DFT results

Q: What does HSE06 give for the (001) surface of TiNiCu2 (P4/nmm) (10.4 Å film)?
A: The density of states within about 0.2 eV of the Fermi energy is 0.400 states/eV per atom.

Q: What does r²SCAN give for the (010) surface of Pt6Ni5P (Immm) (10.4 Å film)?
A: The density of states within about 0.2 eV of the Fermi energy is 0.830 states/eV per atom, the spin polarization P close to the Fermi level is -49.61 % and the largest local spin magnetic moment μ<sub>spin</sub> is 1.163 μ_B.

Q: What does LDA give for an Al<sub>8</sub>In(001) slab (I4/mmm) (8.0 Å thin film) (remark: doubtful)?
A: The density of states within about 0.2 eV of the Fermi energy is 0.504 states/eV per atom.

Task: estimate the r²SCAN result for a tantalum arsenide(10-10) slab (P6<sub>3</sub>/mmc) (14.4 Å thin film).
Answer: density of states within about 0.2 eV of the Fermi energy 0.591 states/eV per atom